First-principles data

| crystal | space group | case | theory | remark | result |
|---|---|---|---|---|---|
| rutile titanium dioxide | P4_2/mnm, #136 | Pt_{Ti}, charge -1, spin 1/2, about D2h symmetry, nucleus: Ti with 6 O at 1.88 to 1.99 Å, 3.58 Å from the atom with the most spin, mean of 4 alike | r²SCAN on HSE06 geometries | not checked against measurements | quadrupole coupling constant eQV_zz/h for titanium-47 -25.1 MHz |
| 4H-silicon carbide | - | (N_{i}–Ti_{Si}) defect complex, 4H polytype, charge +2, spin 1/2, on the quasi-cubic site of Si, about Cs symmetry, nucleus: Ti with 5 C at 1.96 to 2.79 Å, 1 N at 2.15 Å and 2 Si at 2.64 Å, part of the defect, 2.15 Å from the atom with the most spin | PBEsol on HSE06 geometries | not checked against measurements | quadrupole coupling constant eQV_zz/h for titanium-47 58.4 MHz |
| m-hafnium oxide | - | (Ti_{Hf}–Sn_{Hf}) defect complex, charge -1, spin 1/2, about C1 symmetry, nucleus: Ti with 7 O at 2.02 to 2.28 Å, part of the defect and with the most spin | DD-PBE0 on HSE06 geometries | not checked against measurements | quadrupole coupling constant eQV_zz/h for titanium-47 -65.6 MHz |
| aluminum nitride | - | (Ti_{Al}–Li_{Al}) defect complex, charge +1, spin 1, about C1 symmetry, nucleus: Ti with 4 N at 1.84 to 1.94 Å, part of the defect, 5.0 Å from the atom with the most spin | HSE06 | not checked against measurements; the ground state is unsure; the sign means little, as η is near 1 | quadrupole coupling constant eQV_zz/h for titanium-47 20.1 MHz; asymmetry of the EFG tensor 1 |
| magnesium oxide | - | (Ti_{Mg}–N_{O}) defect complex, charge -1, spin 1, about C2 symmetry, nucleus: Ti with 1 N at 2.08 Å and 5 O at 2.19 to 2.20 Å, part of the defect and with the most spin | DD-PBE0 on HSE06 geometries | not checked against measurements | quadrupole coupling constant eQV_zz/h for titanium-47 34.1 MHz |
| m-zirconia | - | (Ti_{Zr}–Ga_{Zr}) defect complex, charge 0, spin 1/2, about C1 symmetry, nucleus: Ti with 7 O at 1.85 to 2.48 Å, part of the defect, 1.96 Å from the atom with the most spin | DD-PBE0 on HSE06 geometries | not checked against measurements; a lower, rearranged state exists | quadrupole coupling constant eQV_zz/h for titanium-47 24.2 MHz |
| tetragonal strontium titanate | - | Re_{Ti}, charge 0, spin 3/2, about C4h symmetry, nucleus: Ti with 6 O at 1.93 to 1.96 Å, 3.92 Å from the atom with the most spin, mean of 6 alike | HSE06 | not checked against measurements; some of the distortion may be the host's own | quadrupole coupling constant eQV_zz/h for titanium-47 -4.72 MHz; asymmetry of the EFG tensor 0.23 |
| silicon | - | Ti_{i}, charge 0, spin 1, about C3v symmetry, nucleus: Ti with 10 Si at 2.43 to 2.78 Å, part of the defect and with the most spin | r²SCAN on HSE06 geometries | not checked against measurements; the ground state is unsure | quadrupole coupling constant eQV_zz/h for titanium-47 -6.22 MHz |